Q: What does r²SCAN give for SrTa4O11 in P6_322, #182?
A: The single-axis rms displacement u_rms (Sr, 298 K) is 0.075 Å, the single-axis rms displacement u_rms (Ta, 298 K) is 0.066 Å and the single-axis rms displacement u_rms (O, 298 K) is 0.084 Å.